Relaxed structures from a DFT study of Si on Hf's site near the interface of orthorhombic Hf0.5Zr0.5O2(100) on amorphous SiO2

They can include metastable forms and reference structures, such as a clean host or a free molecule. Learned potentials proposed many of the starting structures, and made any amorphous part.

A periodic cell (Hf49O348Si75Zr50), relaxed in HSE06:
522
Lattice="11.3553 11.343 0 -11.2586 11.343 0 0 0 25.8547" pbc="T T T"
O -1.612 7.969 0.013
O -1.565 19.325 0.025
O -0.098 10.245 0.052
O -0.054 21.588 0.069
O 2.888 5.992 0.151
O -6.344 7.64 0.236
O 4.955 7.648 0.237
O -4.031 8.838 0.249
O -4.508 12.401 0.175
O 6.797 12.399 0.189
O 2.935 17.339 0.16
O 0.357 6.774 0.314
O 7.272 8.846 0.256
O -1.939 13.217 0.271
O 9.366 13.224 0.292
O 0.4 18.126 0.319
O -8.85 10.915 0.376
O 2.458 10.918 0.381
O -6.34 15.482 0.382
O 4.951 15.471 0.413
Zr -2.145 15.465 0.937
Hf 1.144 16.315 0.946
Zr -2.181 4.11 0.961
Hf 1.105 4.973 0.968
Hf -7.747 9.282 1.046
Zr -8.853 13.168 0.962
Zr 2.467 13.172 0.96
Hf 3.565 9.288 1.061
Zr -0.006 8.581 1.197
Zr 0.034 19.928 1.222
Zr 4.651 5.832 1.293
Zr -4.476 10.677 1.278
Zr 6.84 10.679 1.295
Hf -5.34 14.126 1.343
Zr 4.695 17.174 1.304
Hf -3.079 7.383 1.394
Hf -0.791 11.94 1.431
Hf 5.966 14.119 1.371
Hf -3.03 18.738 1.404
Hf 10.51 11.938 1.453
O -2.515 10.745 1.756
O 8.794 10.747 1.761
O -7.014 12.965 1.786
O 4.29 12.96 1.797
O -0.347 15.055 1.831
O -0.386 3.706 1.855
O -4.718 6.202 1.877
O 1.861 8.462 1.894
O -4.667 17.548 1.856
O 1.911 19.807 1.889
O -6.002 10.081 2.391
O 5.323 10.095 2.42
O -3.572 14.662 2.392
O 2.06 14.75 2.448
O 7.74 14.664 2.438
O 0.93 1.085 2.47
O 2.023 3.395 2.455
O 0.984 12.429 2.452
O -2.42 5.603 2.589
O 3.187 5.587 2.638
O -1.404 7.921 2.553
O -2.371 16.952 2.581
O -1.36 19.272 2.572
O -7.162 7.905 2.654
O 4.157 7.919 2.665
O -0.276 10.223 2.689
O -4.776 12.346 2.746
O 3.254 16.923 2.664
O -0.232 21.57 2.709
O 6.527 12.369 2.757
O 0.704 6.153 2.93
O -3.827 8.702 2.941
O 0.753 17.508 2.933
O 7.485 8.698 2.955
O 3.026 10.747 3.034
O -8.297 10.763 3.039
O -5.975 15.408 2.973
O 5.343 15.385 3.007
O -1.509 1.628 3.116
O -1.456 12.979 3.093
Zr 0.266 2.839 3.632
Zr 2.434 7.325 3.619
Zr -6.681 11.866 3.594
Zr 4.66 11.859 3.63
Zr 0.301 14.211 3.604
Zr -4.203 16.47 3.64
Zr 2.456 18.664 3.623
Zr -4.248 5.102 3.655
Zr -2.041 9.676 3.7
Zr 9.265 9.689 3.744
Hf -5.676 8.565 3.937
Hf 3.428 4.093 4.013
Hf -0.998 6.287 4.014
Hf 5.654 8.599 3.975
Hf -10.053 10.88 4.002
Hf 1.279 10.874 3.96
Hf 8.004 13.149 4.034
Hf -3.299 13.159 3.999
Hf 3.478 15.421 4.031
Hf -0.959 17.648 4.026
O -0.943 4.243 4.53
O -5.463 6.535 4.471
O 5.837 6.548 4.467
O 1.261 8.8 4.5
O 8.109 11.105 4.538
O 3.564 13.332 4.482
O -7.715 13.351 4.486
O -0.892 15.603 4.509
O 1.311 20.139 4.514
O -3.161 11.1 4.56
O 0.536 1.283 5.046
O -1.734 8.084 5.045
O -6.237 10.339 5.005
O 5.061 10.353 5.039
O 0.571 12.625 5.008
O -3.947 14.889 4.971
O 2.757 5.822 5.108
O 7.353 14.896 5.063
O 2.801 17.16 5.123
O -1.677 19.441 5.067
O 1.702 3.545 5.238
O -2.824 5.806 5.219
O 1.739 14.886 5.246
O -2.794 17.179 5.213
O -7.34 8.088 5.272
O 3.953 8.091 5.274
O -0.602 10.368 5.267
O -5.058 12.635 5.335
O -0.53 21.723 5.287
O 6.252 12.631 5.355
O -4.312 8.83 5.629
O 0.198 6.54 5.708
O 6.979 8.837 5.662
O -8.807 11.1 5.722
O 2.455 11.1 5.721
O -2.064 13.377 5.737
O -6.553 15.645 5.694
O 4.746 15.613 5.711
O 0.237 17.878 5.719
O 9.243 13.373 5.755
Zr -4.532 10.847 6.169
Zr -2.188 4.067 6.308
Zr 4.597 6.37 6.305
Zr 0.098 8.611 6.253
Zr 6.864 10.88 6.309
Zr -8.909 13.141 6.309
Zr 2.372 13.149 6.301
Zr -2.177 15.453 6.304
Zr 4.614 17.692 6.289
Zr 0.123 19.975 6.289
Hf -0.81 11.994 6.5
Hf -3.189 7.394 6.573
Hf 3.647 9.694 6.622
Hf 10.432 11.981 6.63
Hf -5.409 14.278 6.638
Hf -3.145 18.77 6.623
Hf 1.381 5.135 6.653
Hf -7.659 9.697 6.654
Hf 5.911 14.224 6.672
Hf 1.396 16.477 6.672
O -4.882 6.253 7.107
O 1.91 8.587 7.138
O -4.844 17.655 7.138
O 1.979 19.923 7.14
O -0.36 4.01 7.184
O 8.69 10.867 7.185
O -7.06 13.06 7.211
O 4.179 13.111 7.199
O -0.331 15.305 7.191
O -2.704 11.087 7.304
O -3.733 14.979 7.529
O 0.849 1.15 7.61
O -1.409 7.951 7.631
O -5.861 10.292 7.649
O 0.822 12.518 7.6
O 3.143 5.691 7.685
O 5.388 10.256 7.656
O 7.678 14.782 7.721
O 3.192 17.014 7.685
O -1.361 19.325 7.656
O -2.539 5.698 7.841
O -0.325 10.238 7.799
O -2.46 17.061 7.842
O -0.206 21.581 7.838
O 1.995 3.409 7.918
O -7.027 8.001 7.871
O 4.251 8.012 7.877
O 6.563 12.515 7.995
O -4.573 12.601 8.01
O 2.014 14.753 7.96
O 0.762 6.283 8.33
O -3.765 8.597 8.264
O 7.524 8.628 8.312
O 0.808 17.624 8.339
O -1.527 1.777 8.422
O -8.216 10.831 8.392
O 3.031 10.864 8.364
O -1.671 13.098 8.387
O -6.051 15.29 8.423
O 5.295 15.324 8.416
Si -3.052 12.268 8.49
Zr -4.366 5.221 8.921
Zr 2.502 7.447 8.895
Zr -2.021 9.577 8.911
Zr 9.24 9.752 8.893
Zr 2.547 18.784 8.89
Zr 0.198 2.88 8.957
Zr 4.794 11.977 8.979
Zr 0.204 14.282 8.998
Zr -4.29 16.461 8.968
Zr -6.47 12.059 9.052
Hf -1.071 6.355 9.189
Hf -10.062 10.843 9.168
Hf 1.188 10.84 9.151
Hf -1.06 17.772 9.206
Hf -5.584 8.715 9.284
Hf 5.719 8.678 9.298
Hf 3.413 4.056 9.36
Hf 7.986 13.272 9.364
Hf 3.473 15.387 9.352
O 1.187 8.797 9.643
O -5.583 6.625 9.681
O 5.699 6.59 9.682
O 1.283 20.136 9.662
O -1.001 4.348 9.828
O -3.082 11.29 9.779
O -0.933 15.706 9.848
O -7.827 13.315 9.928
O 8.312 11.292 9.977
O 3.578 13.319 9.982
O 0.617 1.226 10.126
O 0.604 12.572 10.12
O -1.672 8.109 10.23
O -6.137 10.449 10.226
O 5.158 10.456 10.248
O 2.793 17.176 10.25
O -1.648 19.524 10.242
O 2.71 5.853 10.254
O -2.892 5.975 10.412
O -0.648 10.385 10.361
O 7.349 15.055 10.414
O -2.813 17.333 10.384
O -0.53 21.735 10.373
O -7.401 8.206 10.541
O 3.883 8.201 10.543
O 1.576 3.564 10.625
O 6.239 12.793 10.636
O 1.648 14.892 10.614
O -4.087 15.19 10.608
O -5.33 12.776 10.718
O -4.234 8.979 10.883
O 7.031 8.961 10.933
O 0.025 6.561 11.013
O 4.714 15.656 11.047
O 0.091 17.937 11.006
O -9.023 10.879 11.139
O 2.249 10.87 11.106
O -6.696 15.64 11.078
O -2.152 2.227 11.155
Zr 4.464 6.399 11.443
O -2.018 13.595 11.443
Zr 4.505 17.761 11.442
Zr -2.274 4.291 11.515
Zr 0.134 8.684 11.46
Zr -9.081 12.924 11.532
Zr 2.228 12.907 11.516
Zr -2.28 15.55 11.531
Zr 0.181 20.027 11.452
Zr 6.752 10.955 11.686
Zr -4.622 11.056 11.672
Hf -1.209 11.831 11.709
Hf 10.046 11.773 11.673
Hf -3.086 7.587 11.845
Hf -3.009 18.885 11.837
Hf 1.243 5.28 11.868
Hf 1.271 16.636 11.877
Hf -5.353 14.402 12.099
Hf 5.958 14.399 12.115
O -4.924 6.411 12.155
O 6.375 6.413 12.157
O 1.817 8.269 12.281
Hf -7.949 9.523 12.321
Hf 3.369 9.509 12.306
O 1.875 19.616 12.295
O -2.836 11.049 12.428
O -0.451 4.013 12.526
O -0.346 15.396 12.537
O 0.276 1.506 12.619
O 8.458 11.147 12.592
O 0.406 12.849 12.659
O 3.001 5.857 12.844
O 3.066 17.194 12.831
O -1.418 8.223 12.873
O 3.534 12.383 12.948
O -1.354 19.534 12.889
O -2.53 5.837 13
O -0.322 10.364 12.968
O -7.752 12.416 12.958
O -2.505 17.159 13.003
O -0.302 21.691 12.951
O -6.149 10.449 13.073
O 5.16 10.427 13.081
O 6.145 12.633 13.146
O -6.688 7.781 13.174
O 4.616 7.792 13.159
O -5.105 12.63 13.204
O 7.506 15.186 13.226
O 1.886 3.312 13.278
O 1.973 14.682 13.274
O -3.835 15.165 13.32
Si 0.277 2.896 13.422
Si 0.359 14.264 13.421
O -4.025 8.318 13.523
O 7.29 8.335 13.502
Si -5.206 7.27 13.569
Si 6.107 7.289 13.561
O -6.723 14.806 13.606
O 4.607 14.799 13.585
O 0.794 5.884 13.779
Si -6.444 11.91 13.792
Si 4.843 11.883 13.778
O 0.872 17.257 13.789
Si -0.973 9.308 14.022
Si -0.922 20.632 14.027
Si -3.498 5.187 14.149
O -8.598 9.904 14.175
O 2.701 9.884 14.159
Si -3.472 16.525 14.168
Si 2.268 6.155 14.332
Si 2.35 17.516 14.327
Si 3.167 3.546 14.396
Si 3.235 14.902 14.387
O -4.824 6.055 14.612
O -4.78 17.436 14.624
O 0.3 8.741 14.822
O 0.364 20.098 14.827
O -0.281 2.696 14.873
O -0.193 14.062 14.876
O -2.11 9.615 15.13
O 9.205 9.597 15.14
O 2.871 4.92 15.186
O 2.531 7.477 15.196
Si 1.871 8.961 15.175
O 2.976 16.283 15.176
O 2.608 18.834 15.198
Si 1.933 20.312 15.183
O -6.517 12.04 15.42
O 4.793 12.034 15.403
O -2.628 5.007 15.494
O -8.408 13.731 15.489
O 2.921 13.743 15.477
O -2.592 16.379 15.516
O -10.899 11.655 15.988
O 0.395 11.658 15.984
Si -0.249 1.782 16.202
Si -0.195 13.138 16.195
Si -7.172 13.197 16.378
Si 4.148 13.194 16.367
O -1.795 7.366 16.453
O 5.119 14.497 16.543
O -1.72 18.714 16.499
Si -2.095 8.955 16.626
O 9.557 12.932 16.61
O -1.752 12.962 16.58
O -6.212 14.507 16.565
Si -2.035 20.299 16.643
Si -1.906 5.782 16.732
O 1.783 9.584 16.688
O 1.843 20.924 16.701
Si -1.858 17.128 16.753
O -0.513 5.024 17.059
Si 0.541 10.514 17.146
O -0.467 16.359 17.071
Si 0.602 21.857 17.154
O 0.54 2.649 17.311
O 0.591 13.986 17.323
O -3.516 9.151 17.432
O 7.799 9.158 17.442
O -0.857 9.694 17.386
O -3.775 14.408 17.357
O 7.545 14.413 17.351
O -0.801 21.051 17.397
Si -5.232 14.921 17.779
Si 6.085 14.923 17.765
O -7.605 12.754 17.883
O 3.716 12.753 17.871
Si -2.556 13.511 17.862
Si 8.754 13.513 17.879
Si -0.225 3.823 18.121
O -2.683 5.58 18.117
Si -0.182 15.157 18.131
O -2.631 16.918 18.141
O -5.171 16.494 18.181
O 6.138 16.498 18.159
O -10.451 11.344 18.515
O 0.835 11.342 18.509
O -1.567 3.104 18.714
O -3.131 12.252 18.675
O 8.154 12.279 18.711
O -1.524 14.432 18.714
Si -4.225 8.914 18.899
Si 7.082 8.916 18.904
Si -3.978 5.81 19.013
Si -3.93 17.152 19.029
O -5.714 14.08 19.071
O 5.596 14.089 19.057
O -5.837 9.058 19.188
O 5.468 9.062 19.189
O 0.669 4.332 19.336
O -3.998 7.381 19.304
O 7.306 7.383 19.31
Si 4.288 13.191 19.342
Si -7.028 13.188 19.352
O 0.705 15.666 19.353
O 1.294 6.89 19.691
O 1.335 18.23 19.693
O -3.511 9.951 19.912
O 7.791 9.954 19.921
O 0.58 9.361 20.045
Si 0.32 10.934 19.984
Si -2.799 11.392 19.993
Si 8.51 11.391 20.006
Si 0.374 22.278 19.985
O 10.079 11.211 20.131
O -6.592 11.864 20.141
O 4.734 11.874 20.136
O 0.63 20.705 20.053
O -1.232 11.211 20.158
O -3.849 5.057 20.428
Si 1.169 5.429 20.375
O -8.209 8.704 20.416
O 3.095 8.709 20.427
O -7.974 13.999 20.406
O 3.335 14.001 20.391
Si 1.212 16.77 20.38
O -3.8 16.408 20.45
Si 1.558 8.224 20.57
Si -6.607 8.786 20.611
Si 4.7 8.791 20.613
Si 1.61 19.565 20.569
O 2.632 5.088 20.93
O 2.679 16.429 20.928
O 1.059 11.75 21.147
O -10.258 11.754 21.156
O -6.184 15.689 21.248
O 5.126 15.685 21.239
O -3.288 12.234 21.256
O 8.05 12.211 21.294
Si 3.56 3.895 21.445
O -6.099 7.441 21.36
O 5.212 7.449 21.363
Si 3.61 15.236 21.437
O 0.189 5.52 21.665
O -6.241 9.932 21.7
O 5.067 9.939 21.699
Si -6.582 11.498 21.72
Si 4.735 11.506 21.716
Si 6.633 15.947 21.705
Si -4.679 15.953 21.721
O 0.238 16.867 21.675
O 1.053 7.944 22.088
O 1.121 19.286 22.092
O -4.036 14.594 22.286
O 7.283 14.591 22.267
O -7.998 11.742 22.402
O 3.319 11.761 22.39
Si -4.026 12.997 22.432
Si 7.293 12.997 22.442
O -5.519 12.397 22.537
O 5.798 12.4 22.537
Si -9.57 11.971 22.583
Si 1.745 11.974 22.574
O -4.794 5.76 22.839
Si 0.455 6.622 22.829
Si 0.51 17.971 22.834
Si -5.826 7.009 22.897
Si 5.477 7.023 22.903
O -4.755 17.111 22.854
O 3.342 3.658 23.039
O 3.395 14.994 23.03
O 1.383 2.103 23.178
O 1.431 13.446 23.168
O 4.1 6.686 23.659
O -0.899 6.752 23.692
O -10.085 10.898 23.694
O 1.241 10.897 23.686
O 4.157 18.007 23.661
O -0.845 18.124 23.693
O -5.122 8.206 23.753
O 6.181 8.219 23.76
O -3.179 12.713 23.787
O 8.128 12.734 23.806
O 1.625 6.225 23.852
O 1.676 17.563 23.858
Si 2.493 2.833 24.148
Si 2.541 14.175 24.14
Si 2.837 6.941 24.668
Si 2.894 18.276 24.667
O -7.956 13.073 24.987
O 3.349 13.072 24.98
O 2.674 8.465 25.176
O 2.739 19.804 25.162
Si -1.103 6.429 25.281
Si -5.413 8.666 25.255
Si 5.889 8.675 25.263
Si -10.167 11.082 25.28
Si 1.152 11.083 25.271
Si -3.32 13.232 25.283
Si 7.983 13.239 25.306
Si -1.057 17.791 25.28
O 1.863 3.564 25.51
O -0.613 4.791 25.548
O 1.911 14.912 25.497
O -0.568 16.147 25.528
O -6.081 10.091 25.635
O -3.803 14.737 25.627
O 5.218 10.097 25.654
O 7.497 14.739 25.665
O 0.591 1.204 25.802
O -2.652 5.882 25.832
O 0.645 12.547 25.789
O -2.606 17.241 25.823
